Calculated properties

Crystal	Case	Functional	Remark	Trap energy ET − EV for the 0/-2 transition, with EV of 4H-SiC [eV]
O vacancy with added NH near the interface of SiO2 on the polar faces of 4H-SiC (model 3)	0.8 Å into the amorphous SiO2 from interface 1, the Si face, (0001), of 4H-SiC against SiO2	r2SCAN meta-GGA	one site in one model; one charge is only metastable; the passivant doesn't stay bonded at the defect; the same calculation in HSE06 missed its lab check	2.97